Simulation summary

Calculations on CH₂CHCCH₂/Rh(211) with rev-vdW-DF2 (remark: this method missed its lab check) yield a formation energy referenced to gas-phase CH₄ and H₂ of 2.92 eV.

Calculations on the gas-phase reaction WCl5(OiPr) → WCl5 + OiPr with PBE0-D3(BJ) (remark: not checked against measurements; spin-orbit coupling is treated only roughly) yield a BDE_298 of 271.0 kJ/mol and a ΔS of reaction at T = 298 K and p = 1 bar of 179 J/(mol K).

With rev-vdW-DF2//r2SCAN+rVV10, we obtain for hydroxylated monoclinic HfO2(001), with 7.6 bridging OH per nm², after adsorbing 1.9 HF per nm² (1.05 nm² cell) a ΔE_vac vs. the unmodified surface (referenced to the potential deep in the slab) of -0.20 eV.

Calculations on AlH₂(N(CH₃)₂)* on Mo(110) with r2SCAN+rVV10//rev-vdW-DF2 (remark: the same calculation in rev-vdW-DF2 missed its lab check) yield an adsorption energy (negative values indicate binding) of -3.58 eV and a formation energy relative to Al(s), CH₄(g), NH₃(g) and H₂(g) of -0.83 eV.